Computed values

Formula & Space group & Case & Functional & Lowest optical phonon at Γ (negative if imaginary) by a learned potential [cm⁻¹] & Highest phonon at Γ without the LO shift by a learned potential [cm⁻¹] & Lowest phonon among the waves that double the cell (negative if imaginary) by a learned potential [cm⁻¹] & Most imaginary phonon (negative, or 0 if there is none) by a learned potential [cm⁻¹] & Top of the phonon spectrum by a learned potential [cm⁻¹] & Mean phonon frequency by a learned potential [cm⁻¹] \\
\hline
SrMg$_{2}$Zn$_{3}$ & Cmmm & - & a learned potential, harmonic, on a structure that the potential relaxed and DFT didn't & 56 & 272 & 47 & 0 & 285 & 134 \\
Y5Mg4Ru4 & I4/m & element: Ru & a learned potential, harmonic, on a structure that the potential relaxed and DFT didn't & 73 & 288 & 40 & 0 & 290 & 154 \\
Sc$_{3}$Se$_{4}$ & Cmmm & - & a learned potential, harmonic, on a structure that the potential relaxed and DFT didn't & 96 & 304 & 58 & 0 & 305 & 173 \\
double perovskite La$_{2}$MgGeO$_{6}$ & - & - & a learned potential, harmonic, on a structure that the potential relaxed and DFT didn't & 46 & 752 & 69 & 0 & 754 & 354 \\